Calculated properties

H/Ru(0001) (1 ML, fcc hollow), C atom (in a molecule with no bond to the surface; bonded to 2 H, C and Al; one of 3 alike) of intact adsorbed AlEt3, adsorbed at an areal density of 0.99/nm² / PBEsol ΔSCF on r2SCAN+rVV10 geometries (remark: not checked against measurements) / core-level C 1s binding-energy shift (relative to C bonded to 2 H, C and Al in gaseous AlEt3, after adding the adsorbate-free surface's work function): -1.56 eV
lithium in place of an titanium atom in amorphous Ti$_{35}$Al$_{15}$N$_{50}$, site-averaged / r2SCAN (remark: a learned potential made the glass) / Bader charge of Li: 0.87 e / V$_{Bader}$(Li): 3.0 Å3 / m_Li: 0 μ_B / minimum interatomic distance to Li: 2.02 angstrom
glassy ZrO$_2$, one triplet O2 molecule / transition-state theory on rev-vdW-DF2 on r2SCAN+rVV10 geometries (remark: not checked against measurements; a learned potential made the glass; the search can miss sites where the gas takes an electron or reacts; for the intact gas, which may also react with the glass; uncertain by an order of magnitude or more; a real film may be far more permeable; in some cells the gas reacts beyond the saddle, or a lower path may be missing, or the gas is partly an ion, which semilocal DFT favours, or some of the gas's spin passes to the glass, or a structure isn't fully relaxed, or the top is approximate, as no saddle converged, or one of the path's saddles is unconfirmed, so the barrier may be too low) / median log10 gas permeability over 5 cells (mol·m⁻¹·s⁻¹·Pa⁻¹, dilute limit, 25 °C): -81.6 / median log10 gas permeability over 5 cells (mol·m⁻¹·s⁻¹·Pa⁻¹, dilute limit, 200 °C): -57.4 / median log10 gas permeability over 5 cells (mol·m⁻¹·s⁻¹·Pa⁻¹, dilute limit, 400 °C): -45.1
Cu [Fm$\bar{3}$m], adsorbed atomic P on the (100) surface, (9 $\bar{1}$ 1) vicinal without reconstruction, 11.4 Å wide terraces separated by steps running along [011], P–P spacing 7.6 Å parallel to the steps / RPBE on rescaled PBEsol geometries (remark: the same calculation in r2SCAN+rVV10 missed its lab check; the binding is too near zero to tell its sign) / step binding energy (most stable step site vs. most stable terrace site, positive if the step is favored): 0.02 eV / step energy change Δβ per unit length (P moved from terrace to step): -3 meV/Å / log10 of the step-to-terrace site occupancy ratio (most stable site of each, dilute Boltzmann estimate at 25 °C): 0.4 / log10 of the step-to-terrace site occupancy ratio (most stable site of each, dilute Boltzmann estimate at 200 °C): 0.2 / log10 of the step-to-terrace site occupancy ratio (most stable site of each, dilute Boltzmann estimate at 400 °C): 0.2
F/a-HfO$_2$ at 6.7 F atoms nm⁻², C atom (bonded to 3 H and C) of intact adsorbed acetic acid, adsorbed at an areal density of 0.84/nm² / r2SCAN on r2SCAN+rVV10 geometries (remark: one small patch, and a learned potential made the glass; the surface is metastable, as it has a lower form; at best metastable, as a reacted form is lower; a bond of the surface opens) / Q$_{Bader}$ of C (ground state): 0.04 e / Bader charge of C with the core hole (hole charge included): -1.12 e / increase in the adsorbate's Bader electron population with the core hole (an overestimate of the charge transfer): 0.10
the reaction MoO2Br2* → MoO2Br* + Br* on Si-terminated Mo3Si(110) precovered with 3.7 N(CH3)2 per nm², 1.35 nm² cell / harmonic transition-state theory on RPBE//rev-vdW-DF2 (remark: the layer rearranges into a higher form than its reference, and a lower one may exist; the barrier may be too high, as the path starts above the reactants' lowest state; the search may have missed a lower arrangement of the layer; may be too fast, as any rise to the separated fragments isn't counted; the reactant is unbound in this method, so this means little) / log10(k$_f$/s⁻¹) at 200 °C: 11.0 / log10(k$_f$/s⁻¹) at 300 °C: 11.3 / log10(k$_f$/s⁻¹) at 400 °C: 11.5
Ge, nearest-neighbor F$_{i}$–Al$_{Ge}$ pair, most stable configuration of each charge state / HSE06 / lowest eigenvalue of the elastic dipole tensor in charge state -2, with the Fermi level at the VBM (positive for lattice expansion): 1.3 eV / intermediate principal value of the elastic dipole tensor (positive = expansive) for charge state -2, Fermi level at the VBM: 7.0 eV / maximum eigenvalue of the elastic dipole tensor P$_{ij}$ for q = -2 and E$_F$ = E$_{VBM}$ (positive = expansive): 7.0 eV
NTa$_2$ [P$\bar{3}$m1], free-standing 0.44 nm thick (10-10) film, 5 atomic planes thick, tantalum outermost on each side, initially 0.89 Å from the tantalum plane beneath, conduction along [1$\bar{2}$10] at 300 K, decomposed by atomic-sphere weights / r2SCAN / ballistic conductance projected onto layer 1 from the top (Ta), normalised to the total: 25.3 % / ballistic conductance projected onto layer 2 from the top (Ta), normalised to the total: 23.3 % / ballistic conductance projected onto layer 3 from the top (N), normalised to the total: 2.8 %
gas-phase dissociative ionization e⁻ + SePhCl → SePh⁺ + Cl + 2 e⁻ / ωB97M-V//ωB97X-D3(BJ) (remark: not checked against measurements) / thermochemical threshold at 0 K: 10.73 eV
Ti single adatom on one-layer WSe$_2$, 1.5% biaxial stretch / HSE06+D3(BJ)//r2SCAN+rVV10 (remark: the same calculation in r2SCAN+rVV10 missed its lab check on metal adatoms) / adsorption energy relative to the free atom (negative = bound): -1.615 eV
GaSb [F$\bar{4}$3m], O on Sb's site at the Ga core of the 90° Shockley partial, Burgers vector 1/6⟨112⟩, line along ⟨110⟩, glide plane (111), core structure: glide set, with the double-period reconstruction, one defect per 17.3 Å of line / r2SCAN (remark: not checked against measurements) / charge transition level ε(+1/-1) in the bulk, relative to the VBM: 0.17 eV
α-cristobalite SiO2(101) with 4.9 single silanols per nm², band of the Si-O stretch of OH bonded to Si (mixed with the bend of OH bonded to Si; motion of the slab's own bonds; 6 modes per cell) at the reacting site before the step O-H* + SiMe3(NC4H8) → O-SiMe2(NC4H8)* + CH4, 1.6 nm² cell / rev-vdW-DF2 (remark: such values missed their lab check in r2SCAN+rVV10) / harmonic band position averaged over modes with intensities as weights: 895 cm^-1
β-Si$_3$N$_4$(10$\bar{1}$0) with 4.5 NH$_2$/nm² and 4.5 NH/nm², band of the antisymmetric Si-N stretch of NH bonded to two Si (one mode per cell) at the reacting site after the step N-H* + SiMe3(NMe2) → N-SiMe3* + HNMe2, cell covering 1.3 square nanometres / HSE06-D3(BJ) (remark: the product may have lower forms) / average bond length for the stretching mode: 1.730 angstrom
Si$_{0.5}$Ge$_{0.5}$(100)-(2×1) slab whose dimer atoms each carry one Cl, C atom (bonded to 2 C and N) of intact adsorbed aniline, adsorbed at an areal density of 0.82/nm² / PBEsol ΔSCF on r2SCAN+rVV10 geometries (remark: not checked against measurements; one random arrangement of the alloy) / C 1s CLS (ref. C bonded to N and 2 C in gaseous aniline): 0.04 eV
interstitial O at the (11-22) twin boundary in WC-type TaN, one solute atom per 0.84 nm² / r2SCAN (remark: not checked against measurements) / energy of the solute at its most stable segregation site minus that at an interstitial site in bulk TaN: -3.88 eV
SeH⁺ + NiPr$_2$ + 2e⁻ channel in electron ionization of gas-phase SeH(NiPr$_2$) / PBE0-D3(BJ)//ωB97X-D3(BJ) (remark: not checked against measurements) / thermochemical threshold at 0 K: 11.67 eV
InGaZnO$_4$ (amorphous, quench rate = 270 K/ps), Ga atom (bonded to 4 O; to 5 O without the defect; 3.56 Å from the defect) at interstitial H (charge +1; as a hydroxyl; nearest metals Ga at 2.4 Å, Zn at 2.5 Å, Ga at 3.2 Å, Ga at 3.3 Å and In at 3.4 Å) / r2SCAN (remark: such values missed their lab check; a learned potential made the glass) / ⁷¹Ga quadrupole coupling C_Q (eQV_zz/h): 20.9 MHz / quadrupolar asymmetry parameter η$_Q$: 0.74
CdMg$_3$Te$_4$ [P$\bar{4}$3m], Pt$_{i}$, chemically ordered alloy / r2SCAN+rVV10 / d$_{NN}$(Pt–Te) at q = +1: 2.55 angstrom / d$_{NN}$(Pt–Mg) at q = 0: 2.71 angstrom / d$_{NN}$(Pt–Mg) at q = -1: 2.59 angstrom / d$_{NN}$(Pt–Mg) at q = -2: 2.74 angstrom
HfO$_4$Zr [P$\bar{1}$], Pd$_{i}$, chemically ordered alloy / G₀W₀@r2SCAN + r2SCAN relaxation energies (remark: a lower state may be missing; less sure for a partly filled d or f shell; an unsure finite-size correction; the host's gap may be too narrow; a doubtful quasiparticle; not converged with the cell's size; not checked against measurements) / transition level ε(3+/2+) measured from the VBM: 0.00 eV
dissociation of adsorbed SiClF$_2$ into adsorbed SiClF and F on Mo/Si-terminated tetragonal MoSi$_2$(110) / harmonic transition-state theory on rev-vdW-DF2 (remark: this method missed its lab check on barriers) / 300 °C reverse rate constant per site at unit coverages, log10(k/s⁻¹): 11.0
amorphous In-Zn mixed oxide with a molar In-to-Zn ratio of 1:1, In atom (bonded to 6 O; 3.65 Å from the defect) at an O vacancy (charge 0; the missing O was bonded to 2 In and 2 Zn; nearest metals Zn at 1.7 Å, In at 1.8 Å, In at 2.1 Å, Zn at 2.3 Å and Zn at 3.0 Å) / LAK on r2SCAN geometries (remark: such values missed their lab check, which had only other elements; a learned potential made the glass) / nuclear quadrupole interaction constant C_Q(¹¹⁵In): 163 MHz
RuTi [Pm$\bar{3}$m], Hf diffusion via vacancies, Hf substituting for Ru together with an Ru vacancy as the initial state, whose lowest-energy solute-vacancy complex places Hf on an Ti site / optB86b-vdW on r2SCAN geometries (remark: the same calculation in r2SCAN missed its lab check; a structure wasn't relaxed in its final electronic state; may not be converged with the cell's size; an upper bound) / activation energy for diffusion with a frozen-in vacancy concentration: 3.63 eV
amorphous indium gallium zinc oxide with an atomic ratio of In:Ga:Zn = 3:2:1, In atom (bonded to 5 O; 2.55 Å from the defect) at an O vacancy holding one H (charge +1; as H on metal; the missing O was bonded to 1 In and 2 Ga; nearest metals Ga at 1.7 Å, Ga at 2.1 Å, In at 2.5 Å, Ga at 3.0 Å and Zn at 3.6 Å) / r2SCAN (remark: such values missed their lab check, which had only other elements; a learned potential made the glass) / nuclear quadrupole interaction constant C_Q(¹¹⁵In): 134 MHz / quadrupolar asymmetry parameter η$_Q$: 0.72
Sb$_2$Te$_3$ [R$\bar{3}$m], tetradymite structure, uniaxial tension along [10$\bar{1}$0], other stresses relaxed / HSE06 on r2SCAN+rVV10 geometries (remark: the same calculation in r2SCAN+rVV10 missed its lab check; a rough estimate, from a coarse k-mesh; in r2SCAN+rVV10 an instability sets in before the peak) / ideal tensile strength, estimated at r2SCAN+rVV10's peak strain: 6.36 GPa
amorphous Ga-Zn mixed oxide with a molar Ga-to-Zn ratio of 1:5, O atom (neighbours Ga at 1.84 Å (which has 4 O), Zn at 1.99 Å (5 O), Zn at 1.99 Å (4 O), Zn at 2.11 Å (5 O)), quenched sample no. 3, free of defects / LAK ΔSCF on r2SCAN geometries (remark: not checked against measurements; a learned potential made the glass) / E$_B$(O 1s) − ⟨E$_B$(O 1s, defect-free film)⟩: 0.23 eV
AlN(10-10), with one OH on each top Al and one H on each top N, band of the antisymmetric Al-N stretch of NH bonded to three Al (one mode per cell) at the reacting site before the step O-H* + HfCl4 → O-HfCl3* + HCl, 0.9 nm² cell / r2SCAN+rVV10 (remark: less sure, as it couples to atoms that were held) / harmonic vibrational wavenumber ν̃: 664 cm^-1
SiH$_2$Cl$_2$ on the Si-terminated (10$\bar{1}$2) surface of NbSi$_2$ precovered with 6.5 Br/nm², 1.53 nm² of surface per periodic cell / RPBE//rev-vdW-DF2 (remark: the same calculation in rev-vdW-DF2 missed its lab check on clean surfaces; the surface itself rearranges; an adsorbed state may be short-lived) / binding energy to the surface (negative if bound): 0.24 eV
monoclinic Ga$_2$O$_3$, W$_{Ga}$, charge 0, spin 3/2, on the Ga site with 6 O at a mean 2.00 Å, about Cs symmetry, nucleus: Ga with 4 O at 1.83 to 1.87 Å, 3.43 Å from the atom with the most spin, mean of 2 alike / DD-PBE0 on HSE06 geometries (remark: the isotropic part lacks core polarization) / gallium-69 contact hyperfine constant: 14.8 MHz / axial hyperfine coupling constant b of ⁶⁹Ga (with A∥ = a + 2b): 0.66 MHz
Mo(110) with no preadsorbed species, band of the umbrella of CH3 bonded to C (mixed with the antisymmetric deformation of CH3 bonded to C; the lower in wavenumber of 2 such; one mode per cell) at the reacting site before the step Et* + H* → C2H6 (earlier: C2H6 dissociates at a bond to H), cell covering 1.1 square nanometres / r2SCAN+rVV10 (remark: such values missed their lab check in r2SCAN+rVV10) / harmonic vibrational wavenumber ν̃: 1419 cm^-1 / harmonic wavenumber after deuteration (H → D): 1066 cm^-1
a 3-atom Sb cluster on monolayer 1T-SnS2, lowest form found, unreacted with the surface / rev-vdW-DF2 (remark: the same calculation in r2SCAN+rVV10 missed its lab check) / energy released per atom when isolated adatoms aggregate into the cluster (positive if exothermic): 0.88 eV / E_(N−1) + E$_1$ − E$_N$ (adsorbed clusters and isolated adatom): 1.74 eV / E$_b$ = (E$_{slab}$ + n E$_{atom}$ − E$_{cluster}$/slab)/n: 2.39 eV
parallel bilayer of Bi2Te3 in AbCaB CaBcA stacking, site letters run upward through the stack, cations lowercase and anions uppercase / LDA (remark: not checked against measurements) / E$_{VBM}$ − E$_{vac}$ (top side): -5.138 eV / conduction band minimum relative to the top vacuum level: -4.630 eV
Si(110):H (1 H per top Si), etch step (*Si)(*SiH)2Si• + F2(g) → (*Si)(*SiH)2SiF + F(g) (the dangling bond taking F from F2), computational cell spanning 1.25 nm² in the surface plane / r2SCAN+rVV10 (remark: not checked against measurements; other bonds change too) / ΣE(isolated products) − ΣE(isolated reactants): -4.15 eV / adsorbed product complex energy with respect to the isolated reactants: -7.83 eV / desorption energy of the gas-phase product: 3.67 eV